Simulation summary

PET-OMAD-S (machine-learned potential) run on Pd3Au2In2Sn (R3m) finished: elastic constant C11 = 138.9 GPa, elastic constant C12 = 138.9 GPa, elastic constant C13 = 89.30 GPa, elastic constant C33 = 84.47 GPa, elastic constant C44 = 11.38 GPa
SevenNet-l3i5 (machine-learned potential) run on PdTl2F6 (#164) finished: elastic constant C11 = 44.70 GPa, elastic constant C12 = 20.80 GPa, elastic constant C13 = 12.33 GPa, elastic constant C33 = 21.19 GPa, elastic constant C44 = -1.34 GPa
PET-OMat-S (machine-learned potential) run on Cs4ZnAs2 (#166) finished: elastic constant C11 = 14.83 GPa, elastic constant C12 = 10.54 GPa, elastic constant C13 = 6.19 GPa, elastic constant C33 = 25.82 GPa, elastic constant C44 = -2.38 GPa
EAM (force field) run on CoCu2 (#225) finished: elastic constant C11 = 109.6 GPa, elastic constant C12 = 121.8 GPa, elastic constant C44 = -26.60 GPa
EAM (force field) run on TiCu3 (#194) finished: elastic constant C11 = 84.67 GPa, elastic constant C12 = 92.92 GPa, elastic constant C13 = 42.85 GPa, elastic constant C33 = 203.6 GPa, elastic constant C44 = 19.03 GPa
PBEsol run on Hf4NbZn5 (#123) (remark: doubtful: the cell is unstable against strain in DFT) finished: elastic constant C11 = 108.1 GPa, elastic constant C12 = 167.1 GPa, elastic constant C13 = 118.5 GPa, elastic constant C33 = 161.7 GPa, elastic constant C44 = 78.11 GPa
r²SCAN run on Zr4CuGa (#124) finished: elastic constant C11 = 146.6 GPa, elastic constant C12 = 101.4 GPa, elastic constant C13 = 99.95 GPa, elastic constant C33 = 100.0 GPa, elastic constant C44 = 31.74 GPa
PBEsol run on Sn2GeSe3 (P3m1) finished: elastic constant C11 = 99.70 GPa, elastic constant C12 = 25.33 GPa, elastic constant C13 = 35.45 GPa, elastic constant C33 = 61.19 GPa, elastic constant C44 = 4.59 GPa
SevenNet-0 (machine-learned potential) run on Hf7Ta (#229) (remark: doubtful: the cell is unstable against strain in DFT) finished: elastic constant C11 = 94.28 GPa, elastic constant C12 = 99.16 GPa, elastic constant C44 = -3.81 GPa
SevenNet-l3i5 (machine-learned potential) run on BaMnP (#129) (remark: doubtful: it relaxed to a cell whose proportions differ from the given one's by over 8%) finished: elastic constant C11 = 78.64 GPa, elastic constant C12 = 6.71 GPa, elastic constant C13 = 0.65 GPa, elastic constant C33 = 2.52 GPa, elastic constant C44 = -0.10 GPa
MACE-MPA-0 (machine-learned potential) run on LaB2C6 (#191) finished: elastic constant C11 = 391.4 GPa, elastic constant C12 = 104.6 GPa, elastic constant C13 = 34.39 GPa, elastic constant C33 = 158.1 GPa, elastic constant C44 = -3.90 GPa, highest zone-centre vibration of the computed cell = 990.0 cm⁻¹
PET-MAD-S 1.6 (machine-learned potential) run on rock-salt LaTe (Fm-3m) finished: elastic constant C11 = 142.1 GPa, elastic constant C12 = 17.78 GPa, elastic constant C44 = -0.48 GPa
PET-OMAD-S (machine-learned potential) run on AgSnBi (#216) finished: elastic constant C11 = 71.41 GPa, elastic constant C12 = 48.21 GPa, elastic constant C44 = -4.74 GPa
MACE-MPA-0 (machine-learned potential) run on Ti8GaC4 (#87) finished: elastic constant C11 = 116.7 GPa, elastic constant C12 = 218.1 GPa, elastic constant C13 = 95.97 GPa, elastic constant C33 = 300.4 GPa, elastic constant C44 = 84.79 GPa
PBEsol run on YNbSe4 (I41/a) (remark: doubtful: the cell is unstable against strain in DFT) finished: elastic constant C11 = 87.58 GPa, elastic constant C12 = 62.70 GPa, elastic constant C13 = 42.42 GPa, elastic constant C33 = 75.82 GPa, elastic constant C44 = -1.42 GPa
PET-OMAD-S (machine-learned potential) run on LaAu2Ag2 (#139) finished: elastic constant C11 = 83.94 GPa, elastic constant C12 = 121.8 GPa, elastic constant C13 = 66.47 GPa, elastic constant C33 = 162.7 GPa, elastic constant C44 = 25.23 GPa